First-principles data

We ran r²SCAN on an O atom (bonded to 2 Ga and 1 Zn; 3.12 Å from the defect) at an O vacancy (charge 0; the missing O was bonded to 3 In and 1 Zn; nearest metals Zn at 1.7 Å, In at 1.8 Å, In at 2.6 Å, In at 3.1 Å and In at 3.3 Å) in InGaZnO4 quenched into the amorphous state at 3 K ps⁻¹ (remark: not checked against measurements; a learned potential made the glass; with the core hole its sign may differ) and found that its initial-state ΔBE(O 1s) vs. the O mean in the defect-free film is 0.04 eV and its ΔEB(O 1s, initial state) with respect to the same site in the defect-free cell is 0.01 eV.
When the reaction Hf-O-H* + TiCl4 → Hf-O-TiCl3* + HCl (next cycle's ligand exchange; following O-H* + HfCl4 → O-HfCl3* + HCl and then O-HfCl3* + H2O → O-HfCl2(OH)* + HCl and then O-HfCl2(OH)* + H2O → O-HfCl(OH)2* + HCl and then O-HfCl(OH)2* + H2O → O-Hf(OH)3* + HCl; the grafted Hf is bonded to one O and one OH of the surface) on α-cristobalite SiO2(101) with single silanols (one OH per surface Si) at 4.9 per nm² (in-plane supercell area 1.63 nm²) is calculated with RPBE//r2SCAN+rVV10 (remark: not checked against measurements; other bonds change too), the ΔE_rxn from the separated reactants to the separated products is 0.35 eV, the reaction energy ΔE, separated reactants → adsorbed products (before desorption) is 0.62 eV and the desorption energy of the volatile product is -0.27 eV.